Computed values

r2SCAN run on lanthanum ruthenium aluminum oxide (LaRu2AlO6) (#31), (010) surface, 11.1 Å film finished: mean density of states in a window of roughly ±0.2 eV centred on EF = 0.720 states/eV per atom
HSE06 run on HgZn2Te3 (Imm2), (010) surface, 19.7 Å film finished: ionization potential = 5.43 eV